Relaxed structures from a DFT study of Cl on C's site at the C core of the basal 90° Shockley partial in SiC (P63mc)

They can include metastable forms and reference structures, such as a clean host or a free molecule. Learned potentials proposed many of the starting structures, and made any amorphous part.

The defect in the dipole's cell (C447ClSi448, net moment 1 μB), relaxed in r2SCAN:
896
Lattice="19.5527 -20.1928 -1.5565 17.7566 20.1928 1.5522 0 0 12.3107" pbc="T T T"
Si 8.995 -2.375 -0.166
C 8.898 -5.497 -0.054
C 17.567 -17.965 -0.023
Si 19.355 -17.34 -0.02
C 19.448 -15.447 -0.019
Si 15.934 -14.795 -0.017
Si 21.236 -14.816 -0.02
C 15.968 -12.905 -0.015
C 21.28 -12.916 -0.019
Si 14.205 -12.276 -0.013
Si 19.509 -12.285 -0.016
Si 24.852 -12.309 -0.02
C 14.206 -10.404 -0.012
C 19.521 -10.394 -0.013
C 24.866 -10.397 -0.015
Si 12.432 -9.795 -0.013
Si 17.743 -9.765 -0.011
Si 23.084 -9.754 -0.013
Si 28.432 -9.763 -0.016
C 12.419 -7.924 -0.017
C 17.724 -7.873 -0.008
C 23.078 -7.844 -0.01
C 28.442 -7.833 -0.01
Si 8.89 -7.35 -0.03
Si 14.178 -7.286 -0.01
Si 19.493 -7.24 -0.008
Si 24.859 -7.198 -0.009
Si 30.234 -7.208 -0.019
C 14.142 -5.411 -0.005
C 19.442 -5.351 -0.005
C 24.831 -5.286 -0.003
C 30.259 -5.29 -0.024
Si 10.661 -4.89 -0.009
Si 5.396 -4.835 -0.044
Si 15.885 -4.75 -0.003
Si 21.206 -4.705 -0.007
Si 32.078 -4.691 -0.016
Si 26.619 -4.619 0.03
C 10.666 -3.061 0.009
C 5.466 -2.933 -0.049
C 15.791 -2.86 0.004
C 21.093 -2.81 -0.009
C 32.159 -2.785 -0.022
Si 14.01 -2.256 0.008
Si 3.751 -2.242 -0.021
Si 19.274 -2.197 -0.002
Si 24.644 -2.115 0.012
Si 30.371 -2.109 -0.033
C 13.822 -0.37 0.021
C 3.9 -0.335 -0.02
C 19.066 -0.312 0.001
C 35.994 -0.304 -0.016
C 26.564 -2.684 0.09
Si 12.033 0.223 0.066
Si 27.167 0.538 0.369
Si 9.498 0.175 1.333
C 8.117 -2.996 1.411
Si 25.078 0.536 1.404
C 8.961 2.069 1.434
C 20.212 -17.978 1.519
Si 22.012 -17.346 1.529
C 22.111 -15.455 1.518
C 16.801 -15.432 1.521
Si 18.578 -14.806 1.519
Si 23.914 -14.846 1.52
C 13.324 -12.883 1.526
C 18.621 -12.91 1.522
C 23.95 -12.935 1.519
Si 16.855 -12.281 1.523
Si 22.176 -12.291 1.521
C 11.55 -10.412 1.527
C 16.861 -10.398 1.526
C 22.191 -10.392 1.525
C 27.539 -10.41 1.522
Si 9.775 -9.808 1.525
Si 15.086 -9.778 1.528
Si 20.409 -9.76 1.527
Si 25.761 -9.754 1.524
C 9.77 -7.944 1.514
C 15.067 -7.896 1.529
C 20.393 -7.861 1.53
C 25.763 -7.832 1.528
Si 11.541 -7.334 1.527
Si 16.828 -7.257 1.531
Si 22.169 -7.224 1.53
Si 27.549 -7.189 1.533
C 11.527 -5.481 1.53
C 6.268 -5.431 1.511
C 16.78 -5.373 1.536
C 22.122 -5.33 1.532
C 27.557 -5.269 1.545
Si 8.067 -4.873 1.477
Si 13.259 -4.794 1.535
Si 18.533 -4.726 1.535
Si 23.894 -4.675 1.534
Si 29.383 -4.657 1.53
C 2.884 -2.865 1.526
C 13.201 -2.909 1.546
C 18.422 -2.833 1.538
C 23.779 -2.781 1.536
C 29.452 -2.76 1.529
Si 6.372 -2.596 1.489
Si 11.437 -2.324 1.544
Si 16.62 -2.218 1.547
Si 21.943 -2.174 1.535
Si 33.11 -2.174 1.521
Cl 6.638 -0.391 1.463
C 1.322 -0.315 1.539
C 21.697 -0.292 1.532
C 33.35 -0.282 1.494
Si 3.111 0.319 1.548
Si 19.898 0.329 1.544
Si 35.147 0.337 1.516
Si 29.92 0.394 1.52
C 3.333 2.201 1.539
C 19.727 2.222 1.545
Si 10.751 2.742 1.527
Si 5.158 2.814 1.531
Si 21.469 2.866 1.541
Si 31.851 2.894 1.538
C 5.239 4.704 1.529
C 10.684 4.65 1.537
C 16.068 4.711 1.545
C 21.396 4.752 1.545
C 31.917 4.779 1.539
Si 7.054 5.299 1.516
Si 12.467 5.308 1.544
Si 17.837 5.354 1.544
Si 28.423 5.458 1.546
C 7.075 7.225 1.528
C 12.442 7.222 1.542
C 17.798 7.251 1.543
C 23.118 7.286 1.547
C 28.424 7.322 1.542
Si 10.653 7.849 1.54
Si 16.012 7.868 1.543
Si 21.342 7.889 1.544
Si 26.65 7.916 1.548
C 10.657 9.769 1.541
C 16.006 9.764 1.543
C 21.33 9.769 1.541
C 26.644 9.778 1.539
Si 14.228 10.4 1.543
Si 19.557 10.396 1.541
Si 24.869 10.386 1.54
C 14.251 12.307 1.544
C 19.571 12.288 1.54
C 24.869 12.258 1.534
Si 16.038 12.928 1.542
Si 21.345 12.895 1.536
C 16.093 14.823 1.543
C 21.382 14.78 1.532
Si 17.886 15.45 1.541
C 17.997 17.347 1.543
Si 16.245 17.994 1.543
Si 27.659 -2.094 1.605
C 11.269 -0.438 1.575
C 16.404 -0.333 1.564
Si 14.578 0.278 1.593
C 14.384 2.173 1.558
C 30.077 2.288 1.555
C 24.908 2.388 1.551
Si 16.154 2.818 1.551
Si 26.659 2.992 1.6
C 26.663 4.848 1.572
Si 23.146 5.406 1.551
C 28.151 -0.24 1.735
C 8.823 -0.565 2.808
C 8.899 -5.483 3.033
Si 8.924 -2.333 2.985
Si 24.684 -2.119 3.044
C 30.813 -0.25 3.01
C 24.412 -0.236 3.001
Si 32.554 0.36 3.046
C 6.078 2.185 3.044
Si 7.959 2.715 2.988
C 7.957 4.641 3.036
C 17.562 -17.963 3.057
Si 19.353 -17.337 3.058
C 19.445 -15.444 3.059
Si 15.945 -14.781 3.061
Si 21.234 -14.816 3.058
C 15.975 -12.897 3.063
C 21.278 -12.915 3.059
Si 14.207 -12.278 3.066
Si 19.508 -12.284 3.062
Si 24.854 -12.309 3.056
C 14.208 -10.407 3.067
C 19.52 -10.394 3.065
C 24.867 -10.396 3.062
Si 12.435 -9.799 3.066
Si 17.742 -9.766 3.067
Si 23.085 -9.754 3.064
Si 28.432 -9.762 3.064
C 12.424 -7.933 3.064
C 17.722 -7.874 3.07
C 23.078 -7.843 3.067
C 28.442 -7.832 3.073
Si 8.893 -7.341 3.05
Si 14.179 -7.287 3.068
Si 19.491 -7.24 3.07
Si 24.86 -7.199 3.067
Si 30.234 -7.208 3.074
C 14.143 -5.413 3.073
C 19.439 -5.352 3.073
C 24.834 -5.289 3.069
C 30.261 -5.29 3.081
Si 10.658 -4.855 3.062
Si 5.412 -4.822 3.072
Si 15.883 -4.748 3.077
Si 21.203 -4.707 3.071
Si 32.085 -4.699 3.07
Si 26.622 -4.621 3.074
C 10.649 -3 3.075
C 5.508 -2.915 3.066
C 15.785 -2.856 3.086
C 21.086 -2.815 3.072
C 32.178 -2.804 3.072
C 26.572 -2.688 3.077
Si 13.995 -2.251 3.098
Si 3.78 -2.237 3.065
Si 19.27 -2.199 3.078
Si 30.408 -2.113 3.066
C 3.952 -0.347 3.08
C 19.053 -0.315 3.077
C 35.986 -0.302 3.066
Si 0.484 0.325 3.084
Si 17.253 0.309 3.092
Si 22.556 0.361 3.051
C 11.657 2.106 3.101
C 17.073 2.203 3.087
C 22.354 2.248 3.082
C 32.702 2.255 3.07
C 27.522 2.377 3.146
Si 13.45 2.77 3.098
Si 18.826 2.843 3.082
Si 24.069 2.931 3.101
Si 34.475 2.872 3.068
Si 29.272 2.999 3.089
C 13.375 4.674 3.085
C 18.741 4.731 3.082
C 24.029 4.803 3.1
C 29.297 4.851 3.08
Si 9.759 5.276 3.073
Si 15.155 5.33 3.085
Si 20.5 5.375 3.083
Si 25.781 5.446 3.106
Si 31.066 5.436 3.078
C 9.758 7.206 3.078
C 15.121 7.236 3.082
C 20.463 7.265 3.082
C 25.769 7.313 3.09
Si 7.977 7.86 3.071
Si 13.332 7.857 3.083
Si 18.682 7.878 3.081
Si 23.994 7.906 3.085
Si 29.31 7.918 3.081
C 13.331 9.765 3.082
C 18.672 9.767 3.08
C 23.985 9.775 3.079
Si 11.552 10.416 3.081
Si 16.897 10.398 3.081
Si 22.213 10.395 3.079
C 11.568 12.341 3.083
C 16.919 12.298 3.081
C 22.222 12.28 3.076
Si 13.365 12.949 3.081
Si 18.698 12.918 3.079
Si 23.998 12.875 3.072
C 13.41 14.85 3.081
C 18.752 14.81 3.079
Si 20.534 15.429 3.075
Si 15.218 15.466 3.081
C 15.322 17.365 3.08
Si 18.898 17.982 3.084
C 13.718 -0.372 3.156
Si 11.815 0.196 3.213
Si 27.871 0.565 3.44
Si 5.571 0.464 3.531
Si 8.459 0.199 4.359
C 8.095 -3.009 4.526
Si 29.963 0.54 4.468
C 8.804 2.088 4.535
C 20.209 -17.975 4.597
Si 22.009 -17.339 4.595
C 16.798 -15.433 4.599
C 22.109 -15.449 4.598
Si 18.576 -14.805 4.598
Si 23.911 -14.837 4.591
C 13.321 -12.891 4.605
C 18.62 -12.91 4.601
C 23.949 -12.928 4.595
Si 16.854 -12.28 4.603
Si 22.175 -12.288 4.598
C 11.551 -10.413 4.605
C 16.86 -10.397 4.606
C 22.19 -10.389 4.602
C 27.538 -10.409 4.599
Si 9.776 -9.81 4.601
Si 15.086 -9.776 4.606
Si 20.409 -9.758 4.604
Si 25.761 -9.752 4.601
C 9.771 -7.949 4.589
C 15.066 -7.894 4.609
C 20.395 -7.858 4.608
C 25.761 -7.829 4.607
Si 11.539 -7.333 4.599
Si 16.827 -7.256 4.61
Si 22.171 -7.221 4.607
Si 27.544 -7.179 4.612
C 6.269 -5.453 4.595
C 11.525 -5.478 4.601
C 16.779 -5.372 4.615
C 22.129 -5.324 4.609
C 27.535 -5.245 4.624
Si 8.044 -4.863 4.57
Si 13.261 -4.803 4.615
Si 18.532 -4.726 4.613
Si 23.906 -4.668 4.607
Si 29.338 -4.606 4.606
C 2.893 -2.859 4.604
C 13.205 -2.925 4.632
C 18.42 -2.834 4.618
C 23.813 -2.765 4.599
C 29.335 -2.632 4.601
Si 11.438 -2.381 4.65
Si 6.425 -2.281 4.603
Si 16.621 -2.218 4.625
Si 21.954 -2.172 4.604
Si 33.121 -2.175 4.602
C 1.344 -0.314 4.628
C 16.417 -0.332 4.633
C 21.697 -0.292 4.581
C 33.35 -0.283 4.6
Si 19.896 0.328 4.605
Si 35.145 0.339 4.607
Si 25.118 0.387 4.6
C 3.325 2.22 4.622
C 14.4 2.176 4.632
C 19.722 2.221 4.619
C 24.956 2.286 4.632
C 30.135 2.39 4.617
Si 10.685 2.68 4.615
Si 5.176 2.78 4.636
Si 16.162 2.822 4.626
Si 21.462 2.866 4.618
Si 31.884 2.937 4.612
C 10.658 4.619 4.619
C 5.247 4.697 4.616
C 16.072 4.713 4.623
C 21.393 4.753 4.621
C 26.66 4.835 4.648
C 31.936 4.808 4.614
Si 7.061 5.293 4.593
Si 12.453 5.292 4.621
Si 17.84 5.356 4.621
Si 23.14 5.419 4.627
Si 28.423 5.448 4.629
C 7.078 7.223 4.606
C 12.436 7.214 4.62
C 17.799 7.252 4.62
C 23.115 7.294 4.623
C 28.425 7.316 4.622
Si 10.652 7.852 4.617
Si 16.013 7.868 4.62
Si 21.339 7.893 4.621
Si 26.651 7.915 4.626
C 10.657 9.771 4.619
C 16.007 9.765 4.619
C 21.329 9.772 4.618
C 26.644 9.776 4.617
Si 14.229 10.402 4.62
Si 19.557 10.398 4.619
Si 24.871 10.388 4.616
C 14.251 12.31 4.62
C 19.574 12.291 4.617
C 24.872 12.262 4.61
Si 16.039 12.929 4.619
Si 21.349 12.901 4.616
C 16.094 14.825 4.619
C 21.392 14.789 4.614
Si 17.888 15.452 4.619
C 17.998 17.35 4.622
Si 16.245 17.995 4.621
Si 27.379 -2.064 4.672
C 6.659 -0.407 4.703
Si 3.167 0.327 4.661
Si 14.605 0.281 4.653
Si 26.666 2.974 4.674
C 26.893 -0.233 4.798
C 11.048 -0.555 4.891
C 9.507 -0.551 5.648
Si 8.996 -2.38 6.013
C 17.562 -17.963 6.131
Si 19.349 -17.336 6.132
C 19.445 -15.444 6.136
Si 15.934 -14.795 6.139
Si 21.232 -14.811 6.134
C 15.968 -12.905 6.141
C 21.278 -12.912 6.138
Si 14.205 -12.276 6.142
Si 19.508 -12.283 6.139
Si 24.851 -12.303 6.132
C 14.206 -10.405 6.144
C 19.52 -10.392 6.142
C 24.865 -10.393 6.139
Si 12.432 -9.795 6.145
Si 17.742 -9.764 6.144
Si 23.083 -9.752 6.141
Si 28.432 -9.762 6.139
C 12.418 -7.925 6.145
C 17.724 -7.872 6.147
C 23.077 -7.842 6.145
C 28.442 -7.832 6.146
Si 8.89 -7.356 6.126
Si 14.177 -7.286 6.15
Si 19.492 -7.239 6.147
Si 24.859 -7.197 6.146
Si 30.233 -7.208 6.137
C 8.899 -5.51 6.105
C 30.259 -5.29 6.132
Si 10.657 -4.895 6.15
Si 5.415 -4.803 6.13
Si 21.206 -4.705 6.148
Si 32.078 -4.691 6.139
C 5.501 -2.914 6.119
C 21.092 -2.81 6.146
C 32.158 -2.785 6.132
Si 3.794 -2.23 6.15
Si 30.37 -2.109 6.122
C 24.235 -0.261 6.104
C 35.996 -0.303 6.138
C 30.633 -0.217 6.074
Si 22.492 0.352 6.13
Si 32.484 0.371 6.116
C 32.688 2.256 6.148
Si 7.958 2.728 6.107
Si 34.469 2.87 6.148
C 7.957 4.65 6.134
Si 9.759 5.282 6.15
Si 7.977 7.863 6.148
C 14.14 -5.41 6.157
C 19.442 -5.35 6.15
C 24.831 -5.285 6.152
Si 15.883 -4.749 6.156
Si 26.619 -4.618 6.185
C 10.669 -3.068 6.173
C 15.788 -2.859 6.166
C 26.564 -2.684 6.245
Si 14.004 -2.256 6.174
Si 19.273 -2.197 6.154
Si 24.644 -2.115 6.167
C 13.803 -0.369 6.201
C 4.047 -0.34 6.208
C 19.064 -0.312 6.157
Si 0.48 0.327 6.151
Si 17.25 0.311 6.173
C 11.693 2.115 6.16
C 6.1 2.155 6.186
C 17.071 2.204 6.168
C 22.346 2.248 6.152
C 27.511 2.355 6.225
Si 13.467 2.79 6.163
Si 18.826 2.841 6.162
Si 24.064 2.936 6.154
Si 29.264 2.947 6.172
C 13.383 4.686 6.161
C 18.742 4.73 6.161
C 24.027 4.805 6.158
C 29.29 4.82 6.166
Si 15.16 5.336 6.16
Si 20.501 5.374 6.161
Si 25.781 5.444 6.18
Si 31.06 5.424 6.156
C 9.758 7.211 6.155
C 15.124 7.239 6.159
C 20.464 7.265 6.16
C 25.769 7.311 6.167
Si 13.334 7.857 6.157
Si 18.683 7.879 6.159
Si 23.994 7.905 6.162
Si 29.31 7.918 6.159
C 13.333 9.764 6.157
C 18.673 9.767 6.158
C 23.985 9.774 6.156
Si 11.554 10.412 6.158
Si 16.898 10.399 6.158
Si 22.213 10.393 6.156
C 11.574 12.33 6.161
C 16.919 12.298 6.158
C 22.221 12.276 6.153
Si 13.367 12.946 6.161
Si 18.7 12.92 6.157
Si 23.997 12.87 6.152
C 13.415 14.846 6.162
C 18.754 14.812 6.156
Si 20.538 15.436 6.157
Si 15.221 15.465 6.159
C 15.329 17.363 6.16
Si 18.908 17.986 6.162
Si 12.006 0.219 6.261
Si 5.937 0.258 6.268
Si 27.167 0.538 6.524
Si 9.434 0.202 7.418
C 8.078 -3.032 7.543
Si 8.037 -4.878 7.622
C 33.345 -0.282 7.646
Si 25.078 0.536 7.559
C 8.971 2.096 7.593
C 20.209 -17.975 7.669
Si 22.012 -17.346 7.662
C 22.107 -15.454 7.671
C 16.8 -15.432 7.676
Si 18.577 -14.805 7.675
Si 23.906 -14.832 7.661
C 13.324 -12.884 7.682
C 18.62 -12.91 7.678
C 23.948 -12.927 7.671
Si 16.854 -12.28 7.679
Si 22.173 -12.287 7.676
C 11.55 -10.413 7.684
C 16.86 -10.398 7.682
C 22.19 -10.389 7.68
C 27.539 -10.409 7.678
Si 9.775 -9.809 7.681
Si 15.086 -9.778 7.684
Si 20.408 -9.758 7.682
Si 25.76 -9.753 7.679
C 9.769 -7.945 7.672
C 15.068 -7.896 7.686
C 20.393 -7.86 7.685
C 25.763 -7.831 7.684
Si 11.537 -7.329 7.688
Si 16.829 -7.257 7.687
Si 22.169 -7.224 7.685
Si 27.549 -7.189 7.689
C 6.26 -5.454 7.667
C 11.518 -5.47 7.698
C 16.781 -5.372 7.693
C 22.122 -5.33 7.687
C 27.557 -5.269 7.701
Si 13.252 -4.79 7.695
Si 18.533 -4.725 7.691
Si 23.895 -4.675 7.689
Si 29.383 -4.657 7.685
C 2.883 -2.871 7.676
C 13.182 -2.9 7.713
C 18.423 -2.833 7.694
C 23.779 -2.781 7.691
C 29.452 -2.76 7.684
Si 6.383 -2.353 7.671
Si 11.412 -2.313 7.705
Si 16.622 -2.217 7.705
Si 21.944 -2.174 7.689
Si 33.109 -2.174 7.674
C 1.325 -0.314 7.685
C 16.406 -0.331 7.722
C 21.698 -0.291 7.687
Si 3.129 0.313 7.69
Si 19.901 0.329 7.698
Si 35.14 0.338 7.664
Si 29.919 0.394 7.675
C 3.335 2.205 7.684
C 14.388 2.177 7.715
C 19.728 2.222 7.699
C 30.077 2.288 7.71
C 24.909 2.388 7.706
Si 5.17 2.813 7.681
Si 10.757 2.755 7.686
Si 16.157 2.821 7.707
Si 21.47 2.867 7.696
Si 31.851 2.894 7.694
C 5.239 4.71 7.684
C 10.689 4.66 7.694
C 16.069 4.713 7.701
C 21.396 4.752 7.7
C 26.663 4.848 7.727
C 31.916 4.779 7.694
Si 7.052 5.311 7.665
Si 12.47 5.314 7.699
Si 17.839 5.356 7.699
Si 23.146 5.406 7.706
Si 28.424 5.458 7.701
C 7.074 7.233 7.684
C 12.443 7.225 7.698
C 17.799 7.252 7.698
C 23.119 7.286 7.701
C 28.425 7.322 7.697
Si 10.654 7.852 7.695
Si 16.012 7.869 7.698
Si 21.342 7.889 7.698
Si 26.651 7.916 7.703
C 10.657 9.771 7.697
C 16.007 9.765 7.697
C 21.33 9.769 7.695
C 26.645 9.777 7.695
Si 14.228 10.4 7.698
Si 19.558 10.397 7.696
Si 24.869 10.384 7.694
C 14.251 12.307 7.699
C 19.574 12.29 7.695
C 24.869 12.253 7.689
Si 16.039 12.928 7.697
Si 21.349 12.902 7.693
C 16.094 14.823 7.697
C 21.394 14.786 7.69
Si 17.888 15.45 7.696
C 17.999 17.346 7.696
Si 16.248 17.995 7.696
Si 27.659 -2.093 7.76
C 11.187 -0.424 7.797
Si 14.585 0.284 7.751
Si 26.659 2.992 7.755
C 6.761 -0.52 7.898
C 28.151 -0.24 7.891
C 8.284 -0.528 8.664
Si 8.815 -2.356 9.082
Si 7.938 2.721 9.13
C 17.563 -17.964 9.212
Si 19.352 -17.337 9.211
C 19.444 -15.445 9.214
Si 15.944 -14.781 9.217
Si 21.232 -14.816 9.212
C 15.975 -12.898 9.219
C 21.278 -12.915 9.215
Si 14.207 -12.278 9.222
Si 19.508 -12.285 9.217
Si 24.852 -12.308 9.211
C 14.208 -10.407 9.223
C 19.52 -10.394 9.221
C 24.867 -10.397 9.218
Si 12.434 -9.798 9.222
Si 17.742 -9.766 9.222
Si 23.084 -9.753 9.219
Si 28.432 -9.762 9.22
C 12.423 -7.931 9.22
C 17.724 -7.875 9.225
C 23.078 -7.843 9.223
C 28.442 -7.832 9.228
Si 8.887 -7.34 9.206
Si 14.179 -7.286 9.223
Si 19.492 -7.241 9.225
Si 24.86 -7.199 9.223
Si 30.234 -7.208 9.229
C 8.883 -5.479 9.187
C 14.142 -5.41 9.228
C 19.441 -5.352 9.229
C 24.834 -5.289 9.224
C 30.261 -5.291 9.236
Si 5.407 -4.818 9.209
Si 10.626 -4.834 9.216
Si 15.883 -4.747 9.232
Si 21.204 -4.707 9.227
Si 32.085 -4.699 9.225
Si 26.622 -4.621 9.23
C 5.487 -2.939 9.212
C 10.58 -2.942 9.231
C 15.783 -2.855 9.241
C 21.088 -2.815 9.228
C 32.178 -2.804 9.227
C 26.572 -2.688 9.232
Si 3.773 -2.244 9.211
Si 19.273 -2.198 9.232
Si 24.685 -2.119 9.199
Si 30.408 -2.113 9.221
C 3.946 -0.343 9.229
C 19.058 -0.314 9.23
C 30.812 -0.25 9.166
C 35.972 -0.302 9.211
C 24.412 -0.236 9.156
Si 0.461 0.327 9.215
Si 5.746 0.253 9.234
Si 17.262 0.312 9.245
Si 22.557 0.361 9.206
Si 32.553 0.36 9.2
C 6.049 2.142 9.204
C 17.076 2.205 9.242
C 22.354 2.248 9.237
C 32.701 2.254 9.226
Si 18.828 2.845 9.237
Si 34.474 2.872 9.223
Si 29.272 2.998 9.245
C 7.948 4.642 9.187
C 13.379 4.681 9.241
C 18.743 4.732 9.237
C 29.297 4.85 9.236
Si 9.757 5.276 9.225
Si 15.158 5.334 9.241
Si 20.501 5.375 9.238
Si 31.067 5.435 9.234
C 9.756 7.206 9.232
C 15.122 7.239 9.238
C 20.464 7.265 9.237
C 25.769 7.312 9.246
Si 7.976 7.862 9.226
Si 13.332 7.858 9.238
Si 18.683 7.879 9.236
Si 23.994 7.905 9.24
Si 29.309 7.917 9.237
C 13.331 9.765 9.238
C 18.673 9.767 9.235
C 23.984 9.772 9.234
Si 11.552 10.416 9.237
Si 16.898 10.398 9.236
Si 22.212 10.392 9.234
C 11.567 12.341 9.239
C 16.918 12.297 9.235
C 22.219 12.273 9.231
Si 13.365 12.949 9.236
Si 18.698 12.918 9.234
Si 23.993 12.87 9.226
C 13.409 14.849 9.235
C 18.752 14.808 9.233
Si 20.536 15.428 9.229
Si 15.217 15.465 9.235
C 15.32 17.364 9.232
Si 18.903 17.981 9.232
Si 13.993 -2.248 9.254
C 13.723 -0.366 9.312
C 11.669 2.119 9.258
C 27.522 2.377 9.302
Si 13.459 2.781 9.255
Si 24.069 2.931 9.256
C 24.029 4.803 9.256
Si 25.781 5.446 9.261
Si 11.843 0.219 9.376
Si 27.871 0.564 9.596
Si 8.334 0.214 10.484
Si 29.963 0.54 10.624
C 20.215 -17.977 10.749
Si 22.016 -17.35 10.748
C 22.109 -15.458 10.749
Si 23.909 -14.839 10.747
C 23.949 -12.932 10.75
C 9.769 -7.944 10.744
Si 11.536 -7.325 10.75
C 6.259 -5.462 10.743
C 11.516 -5.463 10.746
Si 8.026 -4.863 10.72
C 8.053 -2.997 10.676
Si 6.367 -2.299 10.736
C 21.699 -0.292 10.737
Si 3.074 0.314 10.74
C 8.784 2.076 10.668
Si 5.161 2.827 10.732
Si 7.059 5.293 10.745
C 16.798 -15.434 10.755
Si 18.577 -14.807 10.755
C 13.321 -12.89 10.76
C 18.62 -12.912 10.757
Si 16.855 -12.281 10.759
Si 22.175 -12.29 10.754
C 11.55 -10.413 10.76
C 16.861 -10.398 10.761
C 22.19 -10.391 10.758
C 27.538 -10.412 10.755
Si 9.775 -9.808 10.756
Si 15.086 -9.776 10.761
Si 20.409 -9.758 10.76
Si 25.761 -9.754 10.758
C 15.068 -7.894 10.762
C 20.395 -7.859 10.763
C 25.761 -7.83 10.762
Si 16.829 -7.257 10.764
Si 22.172 -7.221 10.763
Si 27.544 -7.18 10.767
C 16.781 -5.373 10.768
C 22.129 -5.324 10.765
C 27.535 -5.245 10.779
Si 13.258 -4.8 10.766
Si 18.534 -4.726 10.768
Si 23.906 -4.668 10.762
Si 29.338 -4.606 10.762
C 2.874 -2.867 10.752
C 13.192 -2.92 10.778
C 18.424 -2.834 10.771
C 23.813 -2.765 10.754
C 29.335 -2.632 10.757
Si 11.424 -2.363 10.798
Si 16.627 -2.217 10.777
Si 21.955 -2.172 10.76
Si 33.12 -2.175 10.757
Si 27.379 -2.065 10.827
C 6.543 -0.4 10.781
C 1.296 -0.316 10.756
C 16.429 -0.331 10.782
C 33.349 -0.283 10.755
Si 14.625 0.286 10.801
Si 19.898 0.329 10.76
Si 35.143 0.338 10.761
Si 25.118 0.387 10.755
C 3.33 2.201 10.758
C 14.407 2.18 10.786
C 19.722 2.221 10.775
C 24.956 2.286 10.788
C 30.135 2.39 10.773
Si 10.687 2.679 10.768
Si 16.167 2.825 10.781
Si 21.463 2.867 10.774
Si 31.884 2.936 10.768
Si 26.666 2.973 10.829
C 10.651 4.615 10.772
C 5.239 4.711 10.755
C 16.075 4.715 10.778
C 21.394 4.753 10.777
C 26.66 4.834 10.803
C 31.936 4.808 10.77
Si 12.451 5.292 10.777
Si 17.841 5.357 10.777
Si 23.14 5.418 10.782
Si 28.423 5.447 10.785
C 7.077 7.221 10.762
C 12.434 7.213 10.775
C 17.8 7.253 10.776
C 23.115 7.293 10.779
C 28.424 7.315 10.778
Si 10.65 7.85 10.772
Si 16.013 7.869 10.776
Si 21.339 7.892 10.776
Si 26.651 7.914 10.782
C 10.656 9.77 10.775
C 16.007 9.765 10.775
C 21.328 9.77 10.773
C 26.644 9.775 10.773
Si 14.228 10.402 10.775
Si 19.556 10.397 10.774
Si 24.87 10.385 10.771
C 14.25 12.31 10.775
C 19.571 12.287 10.773
C 24.87 12.256 10.765
Si 16.038 12.928 10.774
Si 21.346 12.897 10.769
C 16.091 14.823 10.773
C 21.387 14.779 10.767
Si 17.885 15.449 10.77
C 17.992 17.347 10.769
Si 16.239 17.994 10.771
C 11.03 -0.535 11.009
C 26.893 -0.233 10.953
C 9.475 -0.555 11.718
Si 5.598 0.368 12.096
C 30.635 -0.217 12.23
C 24.235 -0.261 12.26
Si 0.473 0.326 12.307
Si 17.252 0.31 12.328
Si 22.492 0.352 12.286
Si 32.487 0.371 12.274
C 11.696 2.116 12.306
C 6.03 2.165 12.289
C 17.072 2.203 12.324
C 22.345 2.247 12.308
C 32.69 2.256 12.304
Si 7.946 2.698 12.256
Si 13.47 2.791 12.316
Si 18.827 2.841 12.318
Si 24.064 2.935 12.31
Si 29.263 2.947 12.328
Si 34.471 2.868 12.305
C 7.945 4.627 12.287
C 13.383 4.686 12.315
C 18.742 4.73 12.316
C 24.027 4.805 12.314
C 29.29 4.82 12.322
Si 9.754 5.271 12.307
Si 15.16 5.336 12.315
Si 20.501 5.374 12.317
Si 25.781 5.444 12.335
Si 31.06 5.425 12.312
C 9.755 7.203 12.31
C 15.124 7.239 12.314
C 20.464 7.264 12.316
C 25.768 7.311 12.322
Si 7.975 7.86 12.305
Si 13.333 7.855 12.313
Si 18.683 7.878 12.315
Si 23.994 7.905 12.318
Si 29.309 7.919 12.314
C 13.333 9.762 12.313
C 18.672 9.766 12.313
C 23.984 9.774 12.312
Si 11.554 10.411 12.314
Si 16.897 10.398 12.314
Si 22.212 10.391 12.311
C 11.574 12.33 12.316
C 16.917 12.297 12.313
C 22.218 12.272 12.308
Si 13.367 12.946 12.316
Si 18.696 12.917 12.311
Si 23.994 12.863 12.303
C 13.415 14.846 12.318
C 18.748 14.809 12.31
Si 20.529 15.427 12.302
Si 15.22 15.465 12.314
C 15.328 17.363 12.315
Si 18.89 17.979 12.308
C 27.511 2.355 12.381
